First-principles data

formula & symmetry & functional & remark & formation energy from the elements [eV per atom] \\
\hline
ScZrRu2 intermetallic & Fm-3m & TM & doubtful: it includes the strain energy of another functional's geometry & -0.6 \\
yttrium bismuth oxide (Y2BiO2) & I4/mmm & DFT (r2SCAN) & - & -3.0 \\
Mg3 Se1 Te5 Zn3 & Cm & PET-OMAD-S (machine-learned potential) & doubtful: it includes the strain energy of another functional's geometry & -0.6 \\
HfZn3 & Pm-3m & rev-vdW-DF2 & doubtful: it includes the strain energy of another functional's geometry & -0.2 \\